First-principles data

MS2 gives Al in Fm-3m a density of electronic states g(E) within roughly 0.4 eV on either side of the Fermi level of 0.402 states/eV per atom. DFT-PBEsol predicts that a Zn dopant on a Si site (site 1 of 4) in monoclinic Ti₂SiGe in Pm, monoclinic (on 1 of 8 sublattice sites) has a density of electronic states g(E) within roughly 0.4 eV on either side of the Fermi level of 0.590 states/eV per atom. revTPSS gives monoclinic Ge₂ZrTiO₈ in P2, monoclinic (remark: doubtful: it includes the strain energy of another functional's geometry) a formation energy of -2.36 eV per atom. DFT-PBEsol gives neutral interstitial B in tetragonal Hf₂GaSb₃ in P4̄m2, tetragonal (supercell size: 24 atoms, reference: pure elements) an E_f of 1.25 eV. MACE-MPA-0+D3(BJ) (machine-learned potential) gives an In dopant on a Si site (site 2 of 2) in tetragonal HfZrSi₂O₈ in I4̄m2, tetragonal (on 1 of 8 sublattice sites) a ΔE_sub of 7.23 eV. rev-vdW-DF2 gives the (11-20) surface of Al3InAsSb3 in R3m (4.3 Å film) (remark: doubtful: it includes the strain energy of another functional's geometry) a surface energy per unit area of 0.78 J/m^2. r2SCAN+D3(BJ) predicts that a two-dimensional crystal of trigonal Mg₃ICl₅ in P31m, trigonal (thickness of 2 layers) has an electron affinity (EA) of 1.82 eV. MACE-MPA-0 (machine-learned potential) predicts that TiSnGe4Si2O16 in Pmm2 has a GH of 131.1 GPa, an E_VRH of 326.6 GPa, a frequency of the highest optical mode at Γ in the computed cell of 852.6 1/cm, an energy of mixing ΔE_mix (reference states: SnGe₂SiO₈ and TiGe₂SiO₈, both in space group Pmmn) of 2.542 meV/atom, a polycrystalline Poisson's ratio ν (Hill average) of 0.246 and a vL (polycrystal) of 8.432 km s⁻¹.